{"compound": "La3NiSe4", "space_group": "#122", "method": "r²SCAN", "compression modulus [GPa]": 69}